With HSE06, we obtain for the complex formed by a native gallium interstitial and cadmium incorporated on the gallium sublattice in GaN (gallium(III) nitride) (charge +1, spin 1/2, about Cs symmetry, nucleus: N with 3 Ga at 1.90 to 1.92 Å and 1 Cd at 2.21 Å, 2.73 Å from the atom with the most spin, mean of 2 alike) (remark: this charge is never the stable one) an isotropic hyperfine parameter A<sub>iso</sub> of ¹⁴N of 40.9 MHz, a ¹⁴N anisotropic hyperfine constant b (A∥ = a + 2b) of 5.16 MHz, an e²Qq/h (¹⁴N) of -0.78 MHz, an electric field gradient asymmetry parameter of 0.40, an integrated spin magnetization in the atom's Voronoi volume of 0.105 electrons and a local s-channel spin population (PAW-sphere projection) of 0.014 electrons.
With HSE06, we obtain for Li on Al's site in wurtzite AlN [P63mc] (charge -1, spin 1/2, about C3v symmetry, nucleus: N with 3 Al at 1.82 to 1.85 Å and 1 Li at 1.95 Å, 3.34 Å from the atom with the most spin, mean of 3 alike) an isotropic hyperfine parameter A<sub>iso</sub> of ¹⁴N of 2.71 MHz, a ¹⁴N anisotropic hyperfine constant b (A∥ = a + 2b) of 1.83 MHz, an integrated spin magnetization in the atom's Voronoi volume of 0.033 electrons, a local s-channel spin population (PAW-sphere projection) of 0.001 electrons and a p-orbital spin population in the atom's PAW sphere of 0.024 electrons.
Calculations on Si on B's site next to interstitial H in BN [F-43m] (charge +1, spin 1/2, about C3v symmetry, nucleus: N with 4 B at 1.56 to 1.60 Å and 1 H at 1.79 Å, 1.79 Å from the atom with the most spin, mean of 3 alike) with PBEsol on HSE06 geometries (remark: this charge is never the stable one) yield an isotropic hyperfine parameter A<sub>iso</sub> of ¹⁴N of 16.4 MHz, a ¹⁴N anisotropic hyperfine constant b (A∥ = a + 2b) of 3.15 MHz, an e²Qq/h (¹⁴N) of -0.40 MHz and an integrated spin magnetization in the atom's Voronoi volume of 0.053 electrons.